- BiInS3 in R3m: RPA@r²SCAN formation energy -0.63 eV per atom
- Pt5NiAs in P4/mmm: HSE06 (remark: doubtful: it includes the strain energy of another functional's geometry) formation energy -0.34 eV per atom
- Mg4Be3S6Se in R3m: r²SCAN formation energy -1.34 eV per atom
- Ba2Zn2As2O in I4/mmm: MS-PBEl (remark: doubtful: it includes the strain energy of another functional's geometry) formation energy -0.92 eV per atom
- W2TiMoSe8 in Pmm2: HSE06 (remark: doubtful: it includes the strain energy of another functional's geometry) formation energy -0.74 eV per atom
- BeAg2GeS4 in I-4: HSE06 formation energy -0.52 eV per atom
- Ca3Ag3AsP2 in P-6: PBEsol formation energy -0.81 eV per atom
- Mn2CoPd in P4/mmm: PET-OMat-S (machine-learned potential) formation energy -0.05 eV per atom
- In2Al2As3Sb in R3m: LAK (remark: doubtful: it includes the strain energy of another functional's geometry) formation energy -0.37 eV per atom
- V3Ta2Al in P4/mmm: r²SCAN formation energy -0.09 eV per atom
- LaAgZn2 in Fm-3m: rSCAN formation energy -0.25 eV per atom
- CdHg3Te4 in Amm2: PET-OMat-S (machine-learned potential) formation energy -0.23 eV per atom
- Ga2TeS in P4/mmm: PET-OMat-S (machine-learned potential) formation energy -0.21 eV per atom
- InGa4AlAs6 in Pmm2: PBEsol formation energy -0.30 eV per atom
- Pb4CdTe5 in P-6m2: PBEsol formation energy -0.22 eV per atom
- NaHgS in C2/m: HSE06 formation energy -0.67 eV per atom
- TaV3Pd4 in Pmm2: PBEsol formation energy -0.23 eV per atom
- TiVO3 in R3c: PBE+U formation energy -2.98 eV per atom
- Ru2SiGe in P-3m1: optPBE-vdW formation energy -0.32 eV per atom
- TiNbAlC in P-6m2: WC (remark: doubtful: it includes the strain energy of another functional's geometry) formation energy -0.68 eV per atom
- Ru4Rh3 in I4/mmm: PET-OMat-S (machine-learned potential) formation energy 0.04 eV per atom
- C2GeSi in R3m: PBEsol formation energy 0.39 eV per atom
- Mg3SnSSe3 in Cm: PBEsol formation energy -1.05 eV per atom
- Pb2AlNbO6 in Fm-3m: LDA (remark: doubtful: it includes the strain energy of another functional's geometry) formation energy -2.49 eV per atom